Simulation summary

O vacancy plus N close to the interface between monoclinic-phase HfO2(001) and amorphous SiO2, distance from interface 1 into the amorphous SiO2: 0.6 Å | DFT-r2SCAN (remark: one site in one model; a metastable level in HSE06; the same calculation in HSE06 missed its lab check) | trap energy above the monoclinic HfO2 valence band, 0/-1 transition 1.53 eV
silicon-doped AlP (F-43m) with a dopant concentration of 7.6×10²⁰ atoms/cm³ (3.12% of the phosphorus replaced), periodic array of neutral dopants, at the undoped r2SCAN lattice, a competing form, site symmetry 3m | DFT-r2SCAN (remark: not checked against measurements) | relative energy ΔE with respect to the lowest-energy configuration of site symmetry -43m -0.02 eV | interatomic distance from Si averaged over its first nearest neighbors (1NN) 2.444 Å | shortest bond length around Si 2.408 Å | largest first-shell Si–neighbor separation 2.553 Å | displacement of the Si atom from its ideal lattice site 0.09 Å | mag. moment/dopant 1 μB
bare Cu(100), ordered monolayer of the carboxylic acid C8H8O2 (R-COOH → RCOO* + ½ H2, R = benzyl), 3.94 molecules per nm², 2 per cell | rev-vdW-DF2 (remark: this kind of calculation missed its lab check; such tilts were far too large) | average cant angle of the tails, measured from the surface normal 56 °
a-InGaZnO4 (cooling rate 3 K/ps), O atom (neighbours Zn at 1.94 Å (which has 4 O), Zn at 1.95 Å (4 O), Zn at 2.01 Å (4 O), In at 2.11 Å (6 O)), defect-free, melt-quenched sample 7, broadened by 1 eV, energy scale aligned to the experimental peak of ZnO | r2SCAN with half a core hole (remark: not checked against measurements; a learned potential made the glass) | maximum cross-section σ_max of the 1st of 2 O K-edge absorption peaks 1.32 Mb | absolute height of the 2nd of 2 peaks in the oxygen K-edge absorption spectrum 1.03 Mb
α-cristobalite SiO2(101) with 4.9 Q³ silanols/nm², C atom (in a molecule with no bond to the surface; bonded to 3 H and C; one of 6 alike) of intact adsorbed Mo(NtBu)2(NMe2)2, adsorption density 0.61 nm⁻² | r2SCAN ΔSCF on r2SCAN+rVV10 geometries (remark: its lab check passed, but had no case like this) | C 1s binding energy (referenced to the vacuum level of the adsorbate-free surface, calibrated to one measured line) 290.47 eV
amorphous In2O3, O atom (neighbours In at 2.07 Å (which has 4 O), In at 2.11 Å (5 O), In at 2.14 Å (5 O); 2.1 Å from the defect) at an O vacancy (charge +2; the missing O was bonded to 4 In; nearest metals In at 2.2 Å, In at 2.6 Å, In at 2.7 Å, In at 2.8 Å and In at 3.6 Å), 1 eV broadening, energy scale calibrated to ZnO's measured peak | r2SCAN with half a core hole (remark: such values missed their lab check; a learned potential made the glass; includes a lasting rearrangement of the glass) | photon energy at which the O K-edge absorption cross section first reaches 0.25 Mb 531.44 eV | center of mass of the O K-edge XAS spectrum between 528 and 548 eV 537.96 eV | O K-edge XANES peak energy (peak 1 of 3) 533.9 eV | O K-edge absorption peak energy (2nd of 3 peaks) 536.5 eV | oxygen K-edge NEXAFS peak position (3rd peak out of 3) 538.7 eV
H penetration into hexagonal MoSi2 through its Si-terminated (10-11) surface, most weakly bound H adatom at a coverage of 9.8 atoms/nm² (7 per cell), the rest remaining adsorbed, from its most stable surface site to its most stable subsurface site within 2.15 Å of the surface | r2SCAN+rVV10 on rescaled rev-vdW-DF2 geometries (remark: not checked against measurements) | ZPE-uncorrected overall barrier 1.36 eV
wurtzite GaN, silver at the gallium position, charge +1, spin 3/2, about C3v symmetry, nucleus: Ga with 4 N at 1.94 to 1.95 Å, 3.23 Å from the atom with the most spin, mean of 3 alike | DD-PBE0 on HSE06 geometries | nuclear quadrupole coupling constant (NQCC) of gallium-69 10.3 MHz | net unpaired spin inside the atomic Voronoi polyhedron 0.000 electrons